DFT results

formula; symmetry; theory; volume [Å³ per atom]
Cd2UO5; C2/c; r2SCAN meta-GGA; 14.6
BeIn2S4; Fd-3m; GGA-PBE; 20.2
GeH4; I4/mmm; r2SCAN+rVV10; 9.0
SrAs3; C2/m; GGA-PBE; 25.7